Calculated properties

Q: What does PET-OMAD-S (machine-learned potential) give for NbWTi2C4 (R3m)?
A: The elastic constant C44 is 185.6 GPa, the isotropic Poisson ratio (VRH) is 0.261, the v_L (polycrystal) is 7.533 km s⁻¹, the shear sound speed (polycrystalline) is 4.286 km s⁻¹ and the Debye temperature from elastic wave velocities is 653.0 K.

Task: estimate the vdW-DF-cx result for Be2ZnCdS4 (Pm) (remark: doubtful: it includes the strain energy of another functional's geometry).
Answer: enthalpy of formation -0.95 eV/atom

Task: estimate the HSE06 result for C15 TaV2 (Fd-3m) (uniaxial strain ε = -1% along [110]).
Answer: softest optical mode frequency at q = 0 (negative if unstable) 60.40 cm⁻¹

Task: estimate the PBEsol result for Al2AsSb (P3m1) (remark: doubtful: the gap is so narrow that the bands may be inverted).
Answer: electron effective mass m* 0.10 m₀

Task: estimate the rVV10 result for aluminium monosulfide (AlS) (P6_3/mmc) (at 3 GPa) (remark: without LO-TO splitting).
Answer: highest-frequency Γ mode without LO–TO splitting 500 cm⁻¹

Task: estimate the HSE06 result for Ga2AlAs3 (Cmc2_1).
Answer: calculated bandgap 1.74 eV

Q: What does vdW-DF3-opt1 give for RbAlBr5Cl (P1)?
A: The calculated bandgap is 1.99 eV.

Task: estimate the LDA result for Ga2GeTe (I-42d).
Answer: volume per atom 25.6 Å³ per atom

Task: estimate the r2SCAN result for zinc pyroarsenate (Zn2As2O7) (C2/m) (at 15 GPa) (remark: without LO-TO splitting).
Answer: highest-frequency Γ mode without LO–TO splitting 1073 cm⁻¹

Task: estimate the B1WC result for Ga5N2As3 (I-4m2).
Answer: calculated bandgap 0.82 eV

Task: estimate the r2SCAN result for Sc2AlGaW2O12 (P-3).
Answer: enthalpy of formation -2.73 eV/atom

Q: What does HSE06 give for Y2ZnAl (Amm2)?
A: The softest optical mode frequency at q = 0 (negative if unstable) is 117.3 cm⁻¹.

Task: estimate the PET-MAD-S 1.6 (machine-learned potential) result for In2Al4N3P3 (Cm).
Answer: shear sound speed (polycrystalline) 3.806 km s⁻¹ and Debye temperature from elastic wave velocities 495.9 K

Task: estimate the HSE06 result for Rb2HfF4Cl2 (C2/m).
Answer: calculated smallest valence-to-conduction band gap at the same k-point 7.340 eV, Hill shear modulus 7.95 GPa, VRH-averaged elastic modulus E 20.07 GPa, isotropic Poisson ratio (VRH) 0.262, v_L (polycrystal) 2.525 km s⁻¹ and shear sound speed (polycrystalline) 1.433 km s⁻¹

Q: What does r2SCAN give for CsLi2AsBr6 (R-3)?
A: The calculated bandgap is 3.41 eV.

Task: estimate the rVV10 result for Zr3S4Te2 (P-3m1).
Answer: calculated density 4.700 g cm⁻³, average distance from each atom to its closest neighbor 2.665 Å, lattice parameter along the a axis 3.797 Å, unit-cell edge length c 18.59 Å and mean first-shell distance ⟨R⟩ for the Zr site 2.589 Å